First-principles data

PtNiTe2 (R3m) | optB88-vdW | density of states within about 0.2 eV of the Fermi level 0.543 states/eV per atom | mean Fermi velocity 6.466 10⁵ m/s
FeRu (P4/mmm), under uniaxial strain of -1% in the [100] direction | PBEsol (remark: doubtful) | density of states within about 0.2 eV of the Fermi level 1.352 states/eV per atom | mean Fermi velocity 4.427 10⁵ m/s | energy relative to the unstrained cell 2.007 meV/atom | uniaxial stress, positive in tension -5.294 GPa
Ir<sub>2</sub>PtPdSi<sub>4</sub> (Pm), (001)-plane biaxial strain: -1.6% | r2SCAN | density of states within about 0.2 eV of the Fermi level 0.161 states/eV per atom | energy relative to the unstrained cell 8.752 meV/atom | mean in-plane stress, positive in tension -6.157 GPa
CaAl<sub>2</sub>Si<sub>2</sub> (P-3m1) | vdW-DF-C09 | density of states within about 0.2 eV of the Fermi level 0.138 states/eV per atom
AgPd<sub>2</sub>AuGe<sub>2</sub> (P3m1), in the unit cell of AgPd<sub>2</sub>AuSn<sub>2</sub> | LDA | density of states within about 0.2 eV of the Fermi level 0.470 states/eV per atom
TiTaVSi<sub>6</sub> (P2), under uniaxial strain of +2% in the [010] direction | r2SCAN | density of states within about 0.2 eV of the Fermi level 0.297 states/eV per atom | energy relative to the unstrained cell 6.978 meV/atom | uniaxial stress, positive in tension 8.281 GPa
TiWSi<sub>4</sub> (F222) | LDA | density of states within about 0.2 eV of the Fermi level 0.332 states/eV per atom
Hf<sub>2</sub>ZrSe<sub>4</sub>Te<sub>2</sub> (P3m1) | LDA | density of states within about 0.2 eV of the Fermi level 0.201 states/eV per atom
Li<sub>3</sub>AuCl<sub>4</sub> (I4/mmm) | PBEsol | density of states within about 0.2 eV of the Fermi level 0.087 states/eV per atom
tetragonal perovskite SrRuO<sub>3</sub> (I4/mcm), (001)-plane biaxial strain: +0.8% | PBEsol | density of states within about 0.2 eV of the Fermi level 0.566 states/eV per atom | spin polarisation near the Fermi level -20.02 % | largest spin moment on one atom 0.837 μB | energy relative to the unstrained cell 1.395 meV/atom | mean in-plane stress, positive in tension 2.398 GPa; vs experiment: unstrained SrRuO3 (perovskite, Pnma): ordered moment = 1.4 μB (for Ru, neutron diffraction)
CaCoOSe (Cmcm) | PBEsol | density of states within about 0.2 eV of the Fermi level 0.722 states/eV per atom | spin polarisation near the Fermi level -19.61 % | largest spin moment on one atom 1.353 μB
HfW (Pm-3m) | PBEsol | density of states within about 0.2 eV of the Fermi level 1.523 states/eV per atom | mean Fermi velocity 5.152 10⁵ m/s | energy relative to the P4/mmm structure -161.0 meV/atom